Computed values

According to r²SCAN, gallium orthotantalate (GaTaO4) (space group Pnc2) has a density of 8.19 g cm⁻³, an energy relative to competing phases of 27 meV/atom and a cohesion energy of 6.35 eV atom⁻¹.
At the r²SCAN level, MnCoAl2 (space group I4/mmm) (remark: the magnetic order is undecided) shows a largest site-resolved magnetic moment of 3.12 μB, a magnetization of 0.00 T, an abs(P(E_F)) of 0.00 % and an energy gain of the FM state over the most stable alternative spin configuration of -46 meV per magnetic atom.
According to r²SCAN, Ga2AlN3 (space group Imm2) has a total magnetic moment per atom of 0.0 μB per atom.
At the HSE06 level, CuRhSnS4 (space group P4122) shows a total magnetic moment per atom of 0.0 μB per atom.
At the PBE0 level, Zn7Ta8VO28 (space group P1) shows a computed bandgap energy of 2.5 eV.
At the r²SCAN level, Y4ScN5 (space group I4/m) shows a compression modulus of 175 GPa.
According to HSE06, La3CrSi6O18 (space group P312) has a computed smallest direct gap of 5.08 eV.
According to r2SCAN+rVV10, PdGa3(NO2)4(NO3)16 (space group C2) has a density of 2.59 g cm⁻³, an energy relative to competing phases of 13 meV/atom and a cohesion energy of 3.76 eV atom⁻¹.
According to r²SCAN, the (10-11) surface of Nb2Be3Al (space group P63/mmc) has a surface formation energy of 2.6 J m⁻².
According to HSE06, ScSbTe3 (space group R3m) has a computed smallest direct gap of 1.01 eV.
According to r2SCAN+rVV10, the (001) Ge2Te3 surface (space group C2/m) has an E_vac − E_VBM of 5.4 eV.
At the band alignment in G0W0 (on r2SCAN's bands) level, the (010) SrGaAsO surface (space group Cmcm) (remark: the crystal distorts in a learned potential) shows a G0W0 ionization potential of the most stable surface of 5.60 eV and an electron affinity from one-shot GW of 4.08 eV.
At the r²SCAN level, NiGaO3 (space group P-1) (remark: the magnetic order is undecided) shows a total magnetic moment per atom of 0.0 μB per atom.
According to r²SCAN, Na4WO5 (space group P-1) has a density of 5.02 g cm⁻³, an energy relative to competing phases of -131 meV/atom and a cohesion energy of 4.82 eV atom⁻¹.
At the r²SCAN level, LaMgGa4 (space group P6/mmm) shows a compression modulus of 68 GPa.
At the r2SCAN+D4 level, hafnium triselenide (HfSe3) (space group P21/m) shows an energy to create one selenium vacancy on a crystal facet of 0.34 eV.